Q: What does HSE give for a slab model of the (100) surface of Ga1 Ni4 Pt4 (about 8 Å thick (on the ordered crystal's own axes), with Au for the outermost Ni)?
A: The near-Fermi-level density of states (DOS, window half-width ≈ 0.2 eV) is 0.442 states/eV per atom.

Task: estimate the HISS result for Ag1 Cu5(010) surface (Amm2) (3.9 Å film).
Answer: near-Fermi-level density of states (DOS, window half-width ≈ 0.2 eV) 0.220 states/eV per atom

Q: What does DFT-LDA give for Ge1 Rh1 Ti1 (P6_3/mmc)?
A: The near-Fermi-level density of states (DOS, window half-width ≈ 0.2 eV) is 0.656 states/eV per atom.

Q: What does r²SCAN give for the (100) surface of Ti5Sn (Cmmm) (6.0 Å film)?
A: The near-Fermi-level density of states (DOS, window half-width ≈ 0.2 eV) is 1.341 states/eV per atom.

Task: estimate the HSE result for Ag2 Al1(010) surface (P2_1/m) (8.9 Å film).
Answer: near-Fermi-level density of states (DOS, window half-width ≈ 0.2 eV) 0.253 states/eV per atom

Q: What does r²SCAN give for a sheet of Zr3NbS8 (R-3m) (2 layers)?
A: The near-Fermi-level density of states (DOS, window half-width ≈ 0.2 eV) is 0.410 states/eV per atom.

Task: estimate the DFT-LDA result for CoAl2Si2 (C2/m).
Answer: near-Fermi-level density of states (DOS, window half-width ≈ 0.2 eV) 0.293 states/eV per atom

Q: What does HISS give for a (100) film of Ba3Al2Sn2 (about 11 Å thick)?
A: The near-Fermi-level density of states (DOS, window half-width ≈ 0.2 eV) is 0.662 states/eV per atom.

Q: What does WC give for In1 Sn2 Te4(110) surface (I-42d) (11.1 Å film)?
A: The near-Fermi-level density of states (DOS, window half-width ≈ 0.2 eV) is 0.169 states/eV per atom.

Q: What does r2SCAN+SOC give for Ge1 Pd1 Pt1 (I-4m2)?
A: The near-Fermi-level density of states (DOS, window half-width ≈ 0.2 eV) is 0.280 states/eV per atom and the mean magnitude of the group velocity on the Fermi surface is 9.637 10⁵ m/s.

Q: What does rVV10 give for U2Ir2Sn (P4/mbm)?
A: The near-Fermi-level density of states (DOS, window half-width ≈ 0.2 eV) is 2.074 states/eV per atom, the spin polarization near the Fermi level is 56.07 % and the max. atomic spin moment m_s is 1.314 μ_B.

Q: What does HSE give for Al2 Lu1 Ni1(001) surface (Cmcm) (6.8 Å film)?
A: The near-Fermi-level density of states (DOS, window half-width ≈ 0.2 eV) is 0.558 states/eV per atom.

Q: What does r2SCAN-L give for Ba1 P4 Pd2(100) surface (I4/mmm) (10.2 Å film)?
A: The near-Fermi-level density of states (DOS, window half-width ≈ 0.2 eV) is 0.187 states/eV per atom.

Task: estimate the HISS result for Mo1 N3 Ta2(11-20) surface (P-6m2) (4.4 Å film).
Answer: near-Fermi-level density of states (DOS, window half-width ≈ 0.2 eV) 0.484 states/eV per atom

Q: What does r2SCAN+D3(BJ) give for F6 In1 Pt1 (C2/m) (remark: doubtful: the average over energy may be far from the value at the Fermi level itself, and can even change the other way)?
A: The near-Fermi-level density of states (DOS, window half-width ≈ 0.2 eV) is 0.629 states/eV per atom.

Q: What does r²SCAN give for Co3 Si1(111) surface (Pm-3m) (11.9 Å film)?
A: The near-Fermi-level density of states (DOS, window half-width ≈ 0.2 eV) is 0.809 states/eV per atom, the spin polarization near the Fermi level is -51.44 % and the max. atomic spin moment m_s is 1.791 μ_B.

Task: estimate the HSE result for Ca1 Rh1 Sn2 (Cmcm).
Answer: near-Fermi-level density of states (DOS, window half-width ≈ 0.2 eV) 0.319 states/eV per atom

Task: estimate the rVV10 result for a 2D sheet of Co1 Mn1 Te2 (P-4m2) (1 layer).
Answer: near-Fermi-level density of states (DOS, window half-width ≈ 0.2 eV) 0.733 states/eV per atom

Task: estimate the r2SCAN+SOC result for Ag1 Al3(100) surface (P4/nmm) (12.9 Å film) (remark: doubtful).
Answer: near-Fermi-level density of states (DOS, window half-width ≈ 0.2 eV) 0.346 states/eV per atom

Q: What does HSE give for a slab model of the (010) surface of C6 Hf5 Ta1 (about 15 Å thick ({110} on the underlying cubic axes), with Ge for the outermost C)?
A: The near-Fermi-level density of states (DOS, window half-width ≈ 0.2 eV) is 0.243 states/eV per atom.

Task: estimate the GGA-PBEsol result for Co2 In1 U2(100) surface (P4/mbm) (7.3 Å film).
Answer: near-Fermi-level density of states (DOS, window half-width ≈ 0.2 eV) 2.021 states/eV per atom, spin polarization near the Fermi level 41.63 % and max. atomic spin moment m_s 1.815 μ_B

Q: What does HSE give for F2 O1 Sb2 Sr2 Zr2(100) surface (I4/mmm) (6.5 Å film)?
A: The near-Fermi-level density of states (DOS, window half-width ≈ 0.2 eV) is 0.259 states/eV per atom.

Task: estimate the HSE result for a slab model of the (100) surface of Sc2 Te1 (about 8 Å thick, with Hf for the outermost Sc).
Answer: near-Fermi-level density of states (DOS, window half-width ≈ 0.2 eV) 0.733 states/eV per atom

Q: What does vdW-DF3-opt1 give for the (10-10) surface of LaPdAg2In4 (R-3m) (6.7 Å film)?
A: The near-Fermi-level density of states (DOS, window half-width ≈ 0.2 eV) is 0.611 states/eV per atom.